First-principles data

With PBE+D3(BJ), we obtain for a nanosheet of TaSTe (R3m, No. 160) (5 layers) a density of states within about 0.2 eV of the Fermi energy of 0.730 states/eV per atom.
With DFT (PBE), we obtain for the (001) surface of TiB (Pnma) (9.1 Å film) a density of states within about 0.2 eV of the Fermi energy of 0.738 states/eV per atom.
Calculations on the (0001) Mo2P2O surface (R-3m, No. 166) (6.2 Å film) with DFT (PBE) yield a density of states within about 0.2 eV of the Fermi energy of 0.947 states/eV per atom.
With DFT (PBEsol), we obtain for the (110) surface of MnCoNi2B2 (Fmm2) (3.6 Å film) a density of states within about 0.2 eV of the Fermi energy of 0.881 states/eV per atom and a maximum local spin moment of 3.261 μB.
Calculations on a thin film exposing the (010) face of Ru4Nb3Ta (about 12 Å thick (on the ordered crystal's own axes)) with DFT (r2SCAN) yield a density of states within about 0.2 eV of the Fermi energy of 0.809 states/eV per atom.
Calculations on the (100) Al5Ag surface (C2/m, No. 12) (7.0 Å film) with DFT (PBEsol) yield a density of states within about 0.2 eV of the Fermi energy of 0.494 states/eV per atom.
Calculations on the (100) TaTiGe2Si2 surface (C2, No. 5) (4.3 Å film) with DFT (PBEsol) yield a density of states within about 0.2 eV of the Fermi energy of 0.492 states/eV per atom.
With DFT (PBE), we obtain for the (11-20) CoCdTe2 surface (R3m, No. 160) (6.4 Å film) (remark: not the ground state) a density of states within about 0.2 eV of the Fermi energy of 0.968 states/eV per atom, a spin polarization near EF of -17.77 % and a maximum local spin moment of 1.897 μB.
With DFT (PBEsol), we obtain for a thin film exposing the (110) face of CoCr (about 9 Å thick ({100} on the underlying cubic axes), with W for the outermost Cr) a density of states within about 0.2 eV of the Fermi energy of 1.174 states/eV per atom.
With PW91, we obtain for the (100) BiIn surface (P4/nmm, No. 129) (7.4 Å film) (remark: doubtful) a density of states within about 0.2 eV of the Fermi energy of 0.595 states/eV per atom.
With DFT (PBE), we obtain for the (001) CrB-type NiB surface (6.0 Å film) a density of states within about 0.2 eV of the Fermi energy of 0.345 states/eV per atom.
Calculations on alpha-HgNa with DFT (PBE) yield a density of states within about 0.2 eV of the Fermi energy of 0.390 states/eV per atom.
Calculations on In4Sn (C2/m) with DFT-LDA yield a density of states within about 0.2 eV of the Fermi energy of 0.453 states/eV per atom.
With DFT (PBE), we obtain for the (001) V2B3 surface (Cmcm, No. 63) (7.5 Å film) a density of states within about 0.2 eV of the Fermi energy of 0.406 states/eV per atom.
Calculations on the (11-20) AlAgAu surface (R3m, No. 160) (7.4 Å film) with DFT (PBEsol) yield a density of states within about 0.2 eV of the Fermi energy of 0.308 states/eV per atom.
With vdW-DF-cx, we obtain for the (100) surface of rutile CrO2 (P42/mnm) (6.7 Å film) a density of states within about 0.2 eV of the Fermi energy of 0.423 states/eV per atom, a spin polarization near EF of 99.90 % and a maximum local spin moment of 2.314 μB.
With DFT (PBE), we obtain for the (010) WTi surface (Cmmm, No. 65) (9.1 Å film) a density of states within about 0.2 eV of the Fermi energy of 1.490 states/eV per atom.
Calculations on Ta2Si (I4/mcm) with DFT (PBE) yield a density of states within about 0.2 eV of the Fermi energy of 0.553 states/eV per atom.
Calculations on the (001) rock-salt HfN surface (Fm-3m, No. 225) (9.1 Å film) with r²SCAN+D3(BJ)-ATM yield a density of states within about 0.2 eV of the Fermi energy of 0.477 states/eV per atom.
Calculations on a nanosheet of TiSSe (P3m1, No. 156) (5 layers) with PBE+D3(BJ) yield a density of states within about 0.2 eV of the Fermi energy of 0.247 states/eV per atom.
With r²SCAN+D3(BJ), we obtain for a nanosheet of 2H-NbS2 (2 layers) a density of states within about 0.2 eV of the Fermi energy of 0.903 states/eV per atom.
Calculations on the (110) surface of Ni2ZnCu (Fm-3m) (8.0 Å film) with DFT-LDA (remark: doubtful) yield a density of states within about 0.2 eV of the Fermi energy of 0.544 states/eV per atom.
With DFT-LDA, we obtain for the (001) rock-salt YAs surface (17.5 Å film) a density of states within about 0.2 eV of the Fermi energy of 0.114 states/eV per atom.
Calculations on the (111) AcH2 surface (Fm-3m, No. 225) (10.1 Å film) with LDA+SOC yield a density of states within about 0.2 eV of the Fermi energy of 0.214 states/eV per atom.
Calculations on the (010) VTiO4 surface (Cmmm, No. 65) (9.8 Å film) with DFT (PBEsol) yield a density of states within about 0.2 eV of the Fermi energy of 0.348 states/eV per atom, a spin polarization near EF of 99.15 % and a maximum local spin moment of 0.995 μB.
With WC, we obtain for a thin film exposing the (001) face of CaSi (about 8 Å thick, with Ba for the outermost Ca) a density of states within about 0.2 eV of the Fermi energy of 0.525 states/eV per atom.
With DFT (PBEsol), we obtain for the (110) CsCl-type AgSc surface (7.2 Å film) a density of states within about 0.2 eV of the Fermi energy of 1.179 states/eV per atom.
Calculations on theta-CuGa2 (P4/mmm) with rSCAN yield a density of states within about 0.2 eV of the Fermi energy of 0.230 states/eV per atom and a mean carrier speed at the Fermi energy of 11.90 10⁵ m/s.
Calculations on the (111) surface of GdPt3 (Pm-3m) (9.4 Å film) with DFT (PBEsol) yield a density of states within about 0.2 eV of the Fermi energy of 0.920 states/eV per atom, a spin polarization near EF of -1.09 % and a maximum local spin moment of 6.930 μB.
Calculations on the (100) WNbSi4 surface (C2/m, No. 12) (16.1 Å film) with DFT (PBE) yield a density of states within about 0.2 eV of the Fermi energy of 0.464 states/eV per atom.
Calculations on the (001) MoFeSi2 surface (P21, No. 4) (4.7 Å film) with DFT (PBEsol) yield a density of states within about 0.2 eV of the Fermi energy of 0.896 states/eV per atom, a spin polarization near EF of -33.07 % and a maximum local spin moment of 1.770 μB.
With DFT-LDA, we obtain for the (100) surface of Al2Cu (C2/m) (8.0 Å film) a density of states within about 0.2 eV of the Fermi energy of 0.393 states/eV per atom.